Formula, Symmetry, System, Theory, Remark, Result
orthorhombic ZnSnN2, Pmc2_1, -, HSE, -, calculated band gap 1.31 eV
Tb2S3, Pnma, (100) surface, the study of adsorption in HSE06 (starting from r2SCAN's structures), -, adsorption energy of CO by HSE06 -0.36 eV
Mg2CdTe3, Pnnm, -, r2SCAN+rVV10, -, energy of formation -0.82 eV per atom
Sr3CoN3, P63/m, "neutral N vacancy, N-rich", r²SCAN, -, defect formation energy 1.50 eV
triclinic Ba15GdMnSc15O40(101) surface, P1, -, r²SCAN, may be polar, surface energy 1.00 J/m²
Pd2Sc23Ga7O48, P1, -, HSE, -, energy of formation -3.10 eV per atom
NdCu2O4, C2/c, -, r²SCAN, 4f moments left out, net moment 0.00 μB per atom
triclinic LiCa2IBr2ClF, P-1, -, Slack's formula on r2SCAN+rVV10's elastic constants, -, lattice thermal conductivity at 300 K by Slack's formula 0.2 W/(m K)
trigonal Cd2ZnTeSe2, P3m1, -, r²SCAN, -, density 5.54 g/cm³; energy above competing phases 72 meV/atom; cohesive energy 2.48 eV/atom
AlZr2SiTe2, P-4m2, -, r²SCAN, -, net moment 0.00 μB per atom
monoclinic SmYV2O6, P2_1/m, -, HSE, 4f levels left out, calculated band gap 2.52 eV
monoclinic PbCdV2O8, C2/m, -, r2SCAN+U, -, density 5.29 g/cm³; energy above competing phases 30 meV/atom
triclinic TaS2Cl2, P-1, -, G0W0 with spin-orbit coupling, -, calculated band gap 3.12 eV
TlCa5Ge9O24, Cm, -, "G0W0@r2SCAN, before the exciton", -, "calculated band gap by G0W0, before the exciton 2.57 eV"
hexagonal Sr3GeO, P6_3/mmc, -, HSE, -, calculated band gap 1.36 eV
Li2ZnO2, P63/mmc, -, r2SCAN+rVV10, -, bulk modulus 111 GPa
trigonal NbV7S14(0001) surface, P-3, -, r²SCAN, -, adsorption energy of whole H2 in r2SCAN -0.21 eV
tetragonal Sr4MgSiTe2Se, P4/nmm, -, r2SCAN+rVV10, -, volume 31.9 Å³ per atom
tetragonal KNaSr3Ir8Si8, I4mm, -, r²SCAN, -, shear modulus 51 GPa; Young's modulus 122 GPa
monoclinic Ni16Si7PoO32, Cm, -, r2SCAN+U, the magnetic order is undecided, net moment 0.00 μB per atom
orthorhombic KNaSnS3, Pnma, -, r²SCAN, -, net moment 0.00 μB per atom
trigonal Hf16Ta4TlC16Sb8, P-3m1, element: Sb, r2SCAN+rVV10, -, range of the isomer shifts of ¹²¹Sb's sites 0.38 mm/s; quadrupole coupling of ¹²¹Sb 17.43 mm/s
Ir2PbSn3Ge2, P21, -, r²SCAN, -, volume 21.6 Å³ per atom
trigonal Ca9As2S6, P-31m, -, r²SCAN, -, energy of formation -2.08 eV per atom
cubic Ir2HfIn(210) surface, Fm-3m, -, GGA-PBEsol, -, work function 4.25 eV
rhombohedral Mg3Cd(O2)F6(02-21) surface, R-3, -, r2SCAN+rVV10, may be polar, surface energy 0.85 J/m²
monoclinic SrIn2I8, C2/m, -, HSE, -, calculated least direct gap 2.58 eV
cubic Cd3BeO4, P2_13, no spin, r²SCAN, -, volume 11.9 Å³ per atom
MgScGaO4, P2/m, -, HSE, -, calculated least direct gap 4.95 eV
Sc2Zr2N3, C2/m, -, r²SCAN, -, energy of formation -1.77 eV per atom
Y5Rh4Ge10, P4/mbm, (310) surface, r²SCAN, -, work function 4.51 eV
SbO(AsO4), P212121, carriers: electrons, HSE, -, "least vertical distance from the electrons' band to the next, near its edge, in HSE06, up to 5 eV 1.81 eV"